r2SCAN+rVV10 predicts that Ti4CoTe8 [No. 12] has an electrons per atom (filled shells, Co 3d) of 7.8, a band centre from the Fermi level (filled shells, Co 3d) of -2.14 eV, an electrons per atom (filled shells, Ti 3d) of 2.9, a band centre from the Fermi level (filled shells, Ti 3d) of -2.42 eV, an electrons per atom (filled shells, Te 5s) of 1.8 and a band centre from the Fermi level (filled shells, Te 5s) of -11.62 eV.